Computed values

formula; space group; system; method; remark; result
Pb₄SSe₃; Pmm2, No. 25; -; rev-vdW-DF2; -; calculated direct gap E_g,dir 0.315 eV
Zn₃S₂Se; P3m1, No. 156; +3% isotropic strain within the (0001) plane; Stillinger-Weber (force field); -; atomic volume 21 A^3/atom
HfSnS4; Cmmm; -1.6% biaxial strain in the (001) plane; PBEsol; -; "electronic DOS in a window of about ±0.2 eV centered on the Fermi energy 0.089 states/eV per atom; strain energy 4.812 meV atom⁻¹; ⟨σ_∥⟩ (tension positive) -2.096 GPa"
Mg5Zn2O7; R-3m; +4.5% uniaxial strain along [11-20], other dimensions held; PBEsol; -; "average nearest-neighbor distance ⟨d_NN⟩ 2.111 Å; shortest Mg–neighbor distance in the first coordination shell 2.105 Å; maximum first-shell bond length around magnesium 2.164 Å"
NiNa₂Cl₄; I4₁/amd, No. 141; ferromagnetic; PBE; doubtful: it includes the strain energy of another functional's geometry; enthalpy of formation -1.2 eV atom⁻¹
BC8 tin; -; -; LAK; -; electronic DOS in a window of about ±0.2 eV centered on the Fermi energy 0.209 states/eV per atom
W₂NbTaO₈; Pm, No. 6; under uniaxial strain of +3% in the [001] direction; r2SCAN; -; calculated band gap 0.0 eV
Ni₃PtSi₄; R3, No. 146; (0001) biaxial strain, ε_∥ = -4.5%, ε_⊥ = 0; PBE; -; "electronic DOS in a window of about ±0.2 eV centered on the Fermi energy 0.363 states/eV per atom; strain energy 67.11 meV atom⁻¹; ⟨σ_∥⟩ (tension positive) -21.45 GPa"